Computed values

Task: estimate the r²SCAN result for a pair of substitutional Mo and Cl atoms on the Cu sublattice of Cu (Fm-3m, cubic) (periodic simulation cell of 108 sites) (remark: not checked against measurements; only an order of magnitude, with no vibrational entropy).
Answer: log10 of the equilibrium association constant K = [XY]/([X][Y]) in dilute solution at 100 °C (pair and free-solute concentrations per host atom) 2.9 and log10 of the equilibrium association constant K = [XY]/([X][Y]) in dilute solution at 400 °C (pair and free-solute concentrations per host atom) 2.3

Q: What does PBEsol on rescaled r2SCAN geometries give for interstitial O paired with Cu substituting for Al in Al (Fm-3m, cubic) (periodic simulation cell of 108 sites) (remark: not checked against measurements; takes r2SCAN's k-mesh correction, which is too large for this functional; may not be converged with the k-mesh; only an order of magnitude, with no vibrational entropy)?
A: The log10 of the equilibrium association constant K = [XY]/([X][Y]) in dilute solution at 100 °C (pair and free-solute concentrations per host atom) is 1.9 and the log10 of the equilibrium association constant K = [XY]/([X][Y]) in dilute solution at 400 °C (pair and free-solute concentrations per host atom) is 1.6.